Q: What does optB88-vdW//rev-vdW-DF2 give for splitting of chemisorbed CH2CCHC(CH2)O into adsorbed CH2C(O)CHCCH and a hydrogen adatom on Al-terminated NiAl(100) (remark: not checked against measurements)?
A: The reaction energy at infinite separation of the adsorbed species is -0.38 eV.

Task: estimate the r2SCAN+rVV10//rev-vdW-DF2 result for the reaction Cu(CF3C(O)CC(CF3)O)(vtms)* → Cu(vtms)* + CF3C(O)CC(CF3)O* on Al/Cu-terminated θ-CuAl2(101) (vtms: vinyltrimethylsilane, SiC5H12) (remark: this method puts whole depositions too far uphill; a bond is so stretched that an adsorbate may be little more than its pieces).
Answer: reaction energy at infinite separation of the adsorbed species -0.92 eV

Q: What does r2SCAN+rVV10 give for the reaction In-O + H2S → In-SH + H-O of one molecule with one In-O bond in amorphous In2O3 (at one 2.14 Å bond picked as typical, with the attacked In bonded to 6 O, and the leaving O to 3 In at angles of 100° and 118° to the bond) (remark: this method missed its lab check on reaction energies; a learned potential made the glass; other bonds change too; the search is unsure in glasses with a metal; the molecule falls apart with no barrier; the attacked bond doesn't fully break)?
A: The reaction energy relative to the gas-phase molecule and the pristine glass (negative = exothermic) is 2.46 eV.

Task: estimate the RPBE//rev-vdW-DF2 result for the reaction CCHCHCC* → CHCHC* + C2* on Sc/Si-terminated ScSi(010) (axes c < a < b) (remark: not checked against measurements).
Answer: reaction energy at infinite separation of the adsorbed species -0.22 eV

Q: What does optB88-vdW//rev-vdW-DF2 give for the reaction CH2C* → CH2* + C* on Rh(100) (remark: not checked against measurements)?
A: The reaction energy at infinite separation of the adsorbed species is -0.06 eV.

Q: What does optB88-vdW//rev-vdW-DF2 give for bond scission in adsorbed CH3CH2CHC yielding CH3CHCHC* + H* on the Si/Ti-terminated (131) plane of the C54 polymorph of TiSi2 (Miller indices for a < b < c) (remark: not checked against measurements)?
A: The reaction energy at infinite separation of the adsorbed species is 0.05 eV.

Task: estimate the r2SCAN+rVV10//rev-vdW-DF2 result for the reaction SiF3CH3* → SiF2CH3* + F* on Ni/Si-terminated NiSi(010) (axes b < a < c) (remark: not checked against measurements).
Answer: reaction energy at infinite separation of the adsorbed species -0.77 eV

Task: estimate the HSE06-D3(BJ)//r2SCAN+rVV10 result for the reaction Ga(CH3)2* + H* → GaCH3* + CH4(g) (elimination from an adsorbed fragment; the group's CH3 leaves with the other site's H) at two bonded surface atoms (Ge-Ga(CH3)2 and Ge-H) on H/Ge(110) surface, H-covered everywhere but the reaction site (1.36 nm² supercell) (remark: not checked against measurements).
Answer: ΔE_rxn (separated products) 0.65 eV, reaction energy to the adsorbed products, before desorption 0.46 eV and ΔE_des of the gaseous product 0.19 eV

Q: What does r2SCAN+rVV10 give for the etch step *RuF4 + *F → RuF5(g) (the Ru is an adatom, and takes F from the terrace) on Ru(10-10) with 4.4×10¹⁴ F/cm² on its terrace (0.92 nm² supercell) (remark: not checked against measurements; its electronic state is in doubt; other bonds change too; r2SCAN+rVV10's magnetism here may be an artefact)?
A: The reaction energy to the adsorbed products, before desorption is 0.16 eV.

Q: What does rev-vdW-DF2 on r2SCAN+rVV10 geometries give for the reaction La-O + CH3OH → La-OCH3 + H-O of one molecule with one La-O bond in amorphous-phase LaAlO3 (one reaction site selected for a low transition state, bond length 2.79 Å, 6 O on the attacked La, 4 La on the leaving O, angles to that bond at O of 87°, 127° and 130°) (remark: the same calculation in r2SCAN+rVV10 missed its lab check on reaction energies; a learned potential made the glass; other bonds change too; the search is unsure in glasses with a metal; the molecule falls apart with no barrier; the attacked bond doesn't fully break)?
A: The reaction energy relative to the gas-phase molecule and the pristine glass (negative = exothermic) is -0.72 eV.

Q: What does rev-vdW-DF2 give for the reaction Al(C2H5)* → Al* + C2H5* on Al-terminated Al3Ti(110) precovered with 10.7 C per nm² (supercell area of 1.4 nm²) (remark: this method puts whole depositions too far uphill; the surface itself rearranges; the layer rearranges into a lower form than its reference; the layer has a lower arrangement that the search missed; may include a further rebuilding of the surface)?
A: The reaction energy at infinite separation of the adsorbed species is -0.16 eV.

Task: estimate the r2SCAN+rVV10//rev-vdW-DF2 result for Hf(NH2)F2* → HfF2* + NH2* on Hf/N-terminated HfN(100) (remark: this method puts whole depositions too far uphill).
Answer: reaction energy at infinite separation of the adsorbed species 0.59 eV

Task: estimate the RPBE//rev-vdW-DF2 result for dissociation of adsorbed Zr(C2H5)I3 into Zr(C2H4)I3* and H* on Al-terminated ZrAl3(110) (D0₂₃ structure) (remark: this method puts whole depositions too far uphill).
Answer: reaction energy at infinite separation of the adsorbed species 0.06 eV

Q: What does rev-vdW-DF2 on r2SCAN+rVV10 geometries give for the reaction Hf-O + H2 → Hf-H + H-O of one molecule with one Hf-O bond in amorphous-phase HfAl2O5 (for one 2.09 Å bond chosen for a low-energy transition state, attacked Hf bonded to 6 O, leaving O bonded to 2 Al and 1 Hf at 99° and 111° to that bond) (remark: the same calculation in r2SCAN+rVV10 missed its lab check on reaction energies; a learned potential made the glass; other bonds change too; the search is unsure in glasses with a metal; the attacked bond doesn't fully break)?
A: The reaction energy relative to the gas-phase molecule and the pristine glass (negative = exothermic) is 1.04 eV.

Q: What does HSE06-D3(BJ)//r2SCAN+rVV10 give for the reaction O-H* + SiH3(NiPr2) → O-SiH3* + HNiPr2 (first ligand exchange) on hydroxylated rutile SnO2(110) at terminal and bridging OH coverages of 4.7 and 4.7 per nm² (1.29 nm² supercell) (remark: not checked against measurements; other bonds change too; sensitive to the slab's thickness; the by-product is still bonded)?
A: The reaction energy ΔE, separated reactants → adsorbed products (before desorption) is -0.66 eV and the ΔE_des of the gaseous product is -0.07 eV.

Q: What does RPBE//rev-vdW-DF2 give for the reaction NiCp(NO)* + H* → Ni(NO)* + CpH* on Al-terminated Ni2Al3(10-11) (remark: this method puts whole depositions too far uphill; a ligand is bound by another atom than usual)?
A: The reaction energy at infinite separation of the adsorbed species is -0.28 eV.

Task: estimate the ωB97M-V//r2SCAN+rVV10 result for the reaction H* + H* → H2(g) (recombinative desorption) at two bonded surface atoms (Ga-H and As-H) on otherwise bare In0.5Ga0.5As(110) (1.46 nm² supercell) (remark: not checked against measurements; one random arrangement of the alloy).
Answer: ΔE_rxn (separated products) 0.13 eV, reaction energy to the adsorbed products, before desorption 0.03 eV and ΔE_des of the gaseous product 0.11 eV

Task: estimate the r2SCAN+rVV10//rev-vdW-DF2 result for the reaction CH3OH* → CH2OH* + H* on Ir(211) precovered with 1.6 hfac per nm² (1.82 nm² cell, hfac: hexafluoroacetylacetonate) (remark: not checked against measurements).
Answer: reaction energy at infinite separation of the adsorbed species -0.60 eV

Q: What does rev-vdW-DF2 on r2SCAN+rVV10 geometries give for the reaction La-O + CH3OH → La-OCH3 + H-O of one molecule with one La-O bond in amorphous-phase La2Si2O7 (at one representative 2.51 Å La–O bond, attacked La coordinated by 7 O, leaving O by 1 Si and 2 La at 97° and 136° to that bond) (remark: the same calculation in r2SCAN+rVV10 missed its lab check on reaction energies; a learned potential made the glass; other bonds change too; the search is unsure in glasses with a metal; the molecule falls apart with no barrier)?
A: The reaction energy relative to the gas-phase molecule and the pristine glass (negative = exothermic) is 1.35 eV.

Q: What does optB88-vdW//rev-vdW-DF2 give for the reaction cod* → cyclo[CH2CH2CHCHCH2CHCHCH]* + H* on Al/Cu-terminated η2-CuAl(001) (axes b < c < a) (cod: 1,5-cyclooctadiene) (remark: not checked against measurements)?
A: The reaction energy at infinite separation of the adsorbed species is 0.18 eV.

Task: estimate the r2SCAN+rVV10 result for the reaction Si-CH3 + CH3OH → Si-OCH3 + CH4 of one molecule with one Si-CH3 bond in Si40C44H60 model of a-SiC:H at 42 at% H (for cleavage of one typical Si–C bond of length 1.86 Å, Si center bound to 4 C, departing C bound to 3 H and 1 Si, angles at C of 107°, 113° and 114° to the bond) (remark: this method missed its lab check on reaction energies; the glass is a bond-switching model).
Answer: net reaction energy (zero at infinitely separated molecule and glass, byproduct evolved as free gas, exothermic negative) -1.31 eV

Q: What does rev-vdW-DF2 give for the surface reaction between MoF6* and BH2* giving MoF5* and BH2F* on molybdenum (111) (remark: this method puts whole depositions too far uphill)?
A: The reaction energy at infinite separation of the adsorbed species is -1.75 eV.

Q: What does PBE0-D3(BJ) on r2SCAN+rVV10 geometries give for the reaction Ge-Ge + HF → Ge-F + H-Ge of one molecule with one Ge-Ge bond in amorphous-phase GeSe (representative site, bond length 2.55 Å, first shell of attacked Ge: 2 Se + 2 Ge, first shell of leaving Ge: 3 Se + 1 Ge at 105°, 115°, 132° to the bond) (remark: the same calculation in r2SCAN+rVV10 missed its lab check on reaction energies; a learned potential made the glass)?
A: The reaction energy relative to the gas-phase molecule and the pristine glass (negative = exothermic) is 0.28 eV.

Q: What does HSE06-D3(BJ)//r2SCAN+rVV10 with a CCSD(T) cluster correction give for the etch step (*Ge)2(*SiH)Ge• + FNO(g) → (*Ge)2(*SiH)GeF + NO(g) (the dangling bond taking F from FNO) on H-terminated Si0.5Ge0.5(100)-(2×1) with one H per dimer atom (cell area 1.22 nm²) (remark: not checked against measurements; one random arrangement of the alloy)?
A: The energy of the adsorbed products relative to the separated reactants is -2.42 eV.